Calculated properties

| Crystal | Space group | Case | Functional | Calculated direct band gap [eV] |
|---|---|---|---|---|
| C14H12Cl6Si2 | P-1 | at 0.5 GPa | rVV10 | 3.910 |